Simulation summary

Calculations on C9H10N2O5 (#2) with r2SCAN+rVV10 yield a bulk/shear modulus ratio of 1.96, a longitudinal elastic wave velocity (vl) of 4.04 km s⁻¹, a shear wave velocity of 2.23 km s⁻¹, an average speed of sound of 2.48 km s⁻¹, a Debye temperature of 357 K and a minimum lattice thermal conductivity of 1.1 W/(m·K).